Formula	Symmetry	Theory	Result
InAgBa2O4	#123	r2SCAN's bands fitted to HSE06's (with spin-orbit coupling)	HSE06+SOC band gap of the bands used 2.48 eV
Ga8SbAs7	#216	r²SCAN	a-axis lattice thermal conductivity at 300 K (r2SCAN, phonon BTE) 27.86 W/(m K); phonon thermal conductivity along b at 300 K from r²SCAN Boltzmann transport calculations 27.86 W/(m K); κ_ph ∥ c (300 K, BTE, r2SCAN) 27.86 W/(m K); phonon mean free path at which the normalized cumulative κ_L reaches 0.5 (BTE with r2SCAN, T = 300 K) 245.5 nm; κ_L (avg., isotopically pure, 300 K, r2SCAN-BTE) 28.38 W/(m K); r2SCAN BTE 4ph share of heat-carrying phonon scattering at T = 300 K 9.3 %